Within DFT-PBEsol, the band of the Si-H stretch of SiH bonded to three Si (one mode per cell) at the reacting site after the step SbH3(g) → SbH2* + H* (at the two atoms of one dimer (bare Si and bare Si)) on (2×1) reconstruction of clean Si(001) (simulation cell of 2.4 nm²) (remark: not checked against measurements; the product may have lower forms) is found to have an IR band intensity per simulation cell (electric field along the surface normal) of 8.8 km/mol. Within rev-vdW-DF2, the band of the Hf-O stretch of OH bonded to Hf (one mode per cell) at the reacting site before the step Hf-O-H* + SiH3(NiPr2) → Hf-O-SiH3* + HNiPr2 (earlier: HfCl4 binds at O-H and loses Cl as HCl, then H2O replaces the grafted group's Cl with OH, releasing HCl (three times)) on alpha-cristobalite SiO2 (101) surface carrying 4.9 × 10¹⁴ single silanols/cm² (simulation cell of 1.6 nm²) (remark: not checked against measurements; less sure, as it couples to atoms that were held) is found to have an IR band intensity per simulation cell (electric field along the surface normal) of 96 km/mol. Within DFT-PBEsol, the band of the bend of OH bonded to two Al (the 2nd highest in wavenumber of 4 such; 2 modes per cell) at the reacting site before the step O-H* + SiMe3Cl → O-SiMe3* + HCl on hydroxylated α-Al2O3(0001), with 15.3 bridging OH per nm² (1.4 nm² cell) (remark: not checked against measurements; rough, from few k-points) is found to have a total in-plane IR intensity per cell (both components added) of 300 km/mol. The band of the symmetric N-H stretch of weakly hydrogen-bonded NH2 bonded to Si (2 modes per cell) at the reacting site before the step N-H* + SiMe2(NMe2)2 → N-SiMe(NMe2)2* + CH4 on β-Si3N4(0001) with surface densities of 6.0 nm⁻² for NH2 and 6.0 nm⁻² for NH (simulation cell of 1.5 nm²) was studied in DFT-PBEsol (remark: not checked against measurements; rough, from few k-points), where its total in-plane IR intensity per cell (both components added) equals 490 km/mol. The band of the Hf-O stretch of O bonded to Ge and Hf (mixed with the Ge-O stretch of O bonded to Ge and Hf; one mode per cell) at the reacting site after the step O-H* + HfCl4 → O-HfCl3* + HCl on (2×1)-reconstructed Ge(100) surface with each dimer capped by one OH and one H and all OH on the same side of the row (simulation cell of 1.3 nm²) was studied in r²SCAN+rVV10 (remark: not checked against measurements; this method's intensities are noisy on Si and Ge, and weak ones by twofold or more; the product may have lower forms), where its IR band intensity per simulation cell (electric field along the surface normal) equals 140 km/mol. Within DFT-PBEsol, the band of the bend of OH bonded to two Hf (the highest in wavenumber of 3 such; 2 modes per cell) at the reacting site before the step O-H* + SiMe3(NMe2) → O-SiMe3* + HNMe2 on hydroxylated monoclinic HfO2(001), with 7.6 bridging OH per nm² (1.1 nm² cell) (remark: not checked against measurements; rough, from few k-points) is found to have a total in-plane IR intensity per cell (both components added) of 320 km/mol.